Calculated properties

Compound & Case & Theory & Remark & net atomic charge on the attacked Si (Bader) [e] & AIM charge on the fluorine atom from the reactant molecule [e] \\
\hline
hydrogenated amorphous SiCN with 39 atomic percent hydrogen (simulated as Si36N22C28H54) & reaction Si-CH3 + HF → Si-F + CH4 of one molecule with one Si-CH3 bond, at one 1.86 Å bond picked for a low transition state, with the attacked Si bonded to 2 N and 2 C, and the leaving C to 3 H and 1 Si at angles of 110°, 111° and 112° to the bond, in the product & r2SCAN+rVV10 & the glass is a bond-switching model & 3.09 & -0.87 \\